At the HSE06 hybrid DFT level, Sc3YC2Te2 (space group P3m1) shows a calculated Eg of 0.00 eV.

According to DFT (PBEsol), AgAuSc (space group I4mm) (uniaxial strain ∥ [110]: -2%) has a softest optical mode frequency at q = 0 (negative if unstable) of 112.0 cm^-1.